First-principles data

1. cubic cadmium(II) sulfide [F-43m], under biaxial strain of +1.5% in the (111) plane, other dimensions fixed: PBEsol lowest zone-centre optic mode frequency (negative when imaginary) 221.2 cm-1
2. wurtzite GaN [P63mc], +1% uniaxial strain along [0001]: PBEsol lowest zone-centre optic mode frequency (negative when imaginary) 137.4 cm-1, average electronic part of the relative permittivity 5.885, directionally averaged long-wavelength refractive index 2.426 [measured: unstrained GaN (P63mc): refractive index 2.6 (near the band-gap wavelength); unstrained GaN (wurtzite, P63mc): electronic permittivity 5.4]
3. NbHf<sub>2</sub>VC<sub>4</sub> [Pmmm], (001) biaxial strain, ε = -1%: PBEsol DOS within ~0.2 eV of E<sub>F</sub> 0.377 states/eV per atom, strain energy per atom 4.575 meV atom⁻¹, direction-averaged in-plane stress σ<sub>ip</sub> (positive for tension) -6.263 GPa
4. In2MnFeO6 [P-6m2]: CHGNet 0.3.0 (machine-learned potential) atomic volume 12 Å^3/atom
5. tetragonal silicon(IV) sulfide, (001) biaxial strain, ε = +0.8%: WC strain energy per atom 0.032 meV atom⁻¹, direction-averaged in-plane stress σ<sub>ip</sub> (positive for tension) 0.171 GPa
6. Ga<sub>5</sub>InP<sub>6</sub> [Cm]: LDA harmonic average of the effective mass of holes over crystal directions 0.177 m0
7. PbGe<sub>5</sub> [C2/m], uniaxial strain ε = -1.5% along [100]: LAK DOS within ~0.4 eV of E<sub>F</sub> 0.153 states/eV per atom
8. WMo3S8 [P-6m2]: rev-vdW-DF2 electron effective mass 0.62 m0
9. Fe2CoPtNi4 [Pmmm]: PET-OMat-S (machine-learned potential) atomic volume 12 Å^3/atom
10. SnGeBi<sub>4</sub>Te<sub>8</sub>, atomically thin sheet, isotropic in-plane strain of +1.2%: r2SCAN electron effective mass 0.12 m0
11. Nb<sub>2</sub>TiZr<sub>3</sub>N<sub>6</sub> [Pm], uniaxial strain ε = +3% along [100]: PET-OMAD-S (machine-learned potential) atomic volume 11 Å^3/atom
12. TaSbS5 [I4mm]: PBEsol crystallographic density D<sub>x</sub> 3.345 g/cc, mean NN distance 2.351 Å, cell length a 6.059 Å, cell parameter along the c axis 12.52 Å, S-site bond length averaged over the 2 nearest neighbours 2.568 Å